First-principles data

## gas-phase reaction between OsO4 and HI yielding the addition product OsO3(OH)I
transition-state theory with Eckart tunneling on ωB97M-V//ωB97X-D3(BJ) results
remark: not checked against measurements; may be far slower at low pressure
log10 of the rate constant in cm³ molecule⁻¹ s⁻¹ (100 °C, high-pressure limit): -25.5
log10 of the rate constant in cm³ molecule⁻¹ s⁻¹ (200 °C, high-pressure limit): -22.8
log10 of the rate constant in cm³ molecule⁻¹ s⁻¹ (300 °C, high-pressure limit): -20.9
log10 of the rate constant in cm³ molecule⁻¹ s⁻¹ (400 °C, high-pressure limit): -19.6

## the gas-phase oxidative addition Ir(hfac)(CO)2 + SiH2Cl2 → IrH(SiHCl2)(hfac)(CO)2, hfac: hexafluoroacetylacetonate
transition-state theory with Eckart tunneling on r2SCAN-D4//ωB97X-D3(BJ) results
remark: the same calculation in ωB97M-V missed its lab check on rates; may be far slower at low pressure
log10 of the rate constant in cm³ molecule⁻¹ s⁻¹ (100 °C, high-pressure limit): -21.8
log10 of the rate constant in cm³ molecule⁻¹ s⁻¹ (200 °C, high-pressure limit): -20.4
log10 of the rate constant in cm³ molecule⁻¹ s⁻¹ (300 °C, high-pressure limit): -19.5
log10 of the rate constant in cm³ molecule⁻¹ s⁻¹ (400 °C, high-pressure limit): -18.9

## the gas-phase protolysis SiH2I2 + CH3CH(CH3)OH → SiHI2OCH(CH3)2 + H2
transition-state theory with Eckart tunneling on PW6B95-D3(BJ)//ωB97X-D3(BJ) results
remark: the same calculation in ωB97M-V missed its lab check on rates
log10 of the rate constant in cm³ molecule⁻¹ s⁻¹ (100 °C, high-pressure limit): -29.7
log10 of the rate constant in cm³ molecule⁻¹ s⁻¹ (200 °C, high-pressure limit): -26.9
log10 of the rate constant in cm³ molecule⁻¹ s⁻¹ (300 °C, high-pressure limit): -25.0
log10 of the rate constant in cm³ molecule⁻¹ s⁻¹ (400 °C, high-pressure limit): -23.6

## gas-phase silylation MoH2Cp2 + SiHCl3 → MoH(SiCl3)Cp2 + H2
transition-state theory with Eckart tunneling on PW6B95-D3(BJ)//ωB97X-D3(BJ) results
remark: not checked against measurements; part of the path wasn't followed, so the barrier may be higher
log10 of the rate constant in cm³ molecule⁻¹ s⁻¹ (100 °C, high-pressure limit): -33.4
log10 of the rate constant in cm³ molecule⁻¹ s⁻¹ (200 °C, high-pressure limit): -29.3
log10 of the rate constant in cm³ molecule⁻¹ s⁻¹ (300 °C, high-pressure limit): -26.5
log10 of the rate constant in cm³ molecule⁻¹ s⁻¹ (400 °C, high-pressure limit): -24.6

## the gas-phase protolysis TaH2Cp2Cl + HCl → TaHCp2Cl2 + H2
transition-state theory with Eckart tunneling on r2SCAN-D4//ωB97X-D3(BJ) results
remark: the same calculation in ωB97M-V missed its lab check on rates
log10 of the rate constant in cm³ molecule⁻¹ s⁻¹ (100 °C, high-pressure limit): -20.4
log10 of the rate constant in cm³ molecule⁻¹ s⁻¹ (200 °C, high-pressure limit): -18.9
log10 of the rate constant in cm³ molecule⁻¹ s⁻¹ (300 °C, high-pressure limit): -17.9
log10 of the rate constant in cm³ molecule⁻¹ s⁻¹ (400 °C, high-pressure limit): -17.2

## the gas-phase ligand exchange Ti(CH3)2Cp2 + Si2H6 → TiH(CH3)Cp2 + CH3SiH2SiH3
transition-state theory with Eckart tunneling on PBE0-D3(BJ)//ωB97X-D3(BJ) results
remark: not checked against measurements
log10 of the rate constant in cm³ molecule⁻¹ s⁻¹ (100 °C, high-pressure limit): -31.0
log10 of the rate constant in cm³ molecule⁻¹ s⁻¹ (200 °C, high-pressure limit): -27.8
log10 of the rate constant in cm³ molecule⁻¹ s⁻¹ (300 °C, high-pressure limit): -25.7
log10 of the rate constant in cm³ molecule⁻¹ s⁻¹ (400 °C, high-pressure limit): -24.1

## homogeneous gas reaction Ti(CH3)Cl3 + CH3 → Ti(CH2)Cl3 + CH4 (abstraction route)
transition-state theory with Eckart tunneling on PBE0-D3(BJ)//ωB97X-D3(BJ) results
remark: not checked against measurements
log10 of the rate constant in cm³ molecule⁻¹ s⁻¹ (100 °C, high-pressure limit): -15.1
log10 of the rate constant in cm³ molecule⁻¹ s⁻¹ (200 °C, high-pressure limit): -14.7
log10 of the rate constant in cm³ molecule⁻¹ s⁻¹ (300 °C, high-pressure limit): -14.5
log10 of the rate constant in cm³ molecule⁻¹ s⁻¹ (400 °C, high-pressure limit): -14.2

## Al(C2H5)(OH)2 + H2O → Al(OH)3 + C2H6 (gas-phase protonolysis)
transition-state theory with Eckart tunneling on ωB97M-V//ωB97X-D3(BJ) results
remark: this method missed its lab check on rates
log10 of the rate constant in cm³ molecule⁻¹ s⁻¹ (100 °C, high-pressure limit): -13.4
log10 of the rate constant in cm³ molecule⁻¹ s⁻¹ (200 °C, high-pressure limit): -13.4
log10 of the rate constant in cm³ molecule⁻¹ s⁻¹ (300 °C, high-pressure limit): -13.3
log10 of the rate constant in cm³ molecule⁻¹ s⁻¹ (400 °C, high-pressure limit): -13.2